{"formula": "amorphous-phase InGaZnO₄", "case": "O atom (bonded to 1 In and 2 Ga; 3.35 Å from the defect) at interstitial H (charge -1; as a hydroxyl; nearest metals Zn at 2.3 Å, Ga at 2.3 Å, Ga at 2.5 Å, Ga at 2.6 Å and Zn at 2.9 Å)", "xc": "LAK on r2SCAN geometries", "remark": "such values missed their lab check; a learned potential made the glass; it may ionize in a larger cell; metals trap two of the electrons, and in HSE06 such forms are almost never as stable as charge +1", "quadrupole coupling C_Q of ¹⁷O [MHz]": 5.73}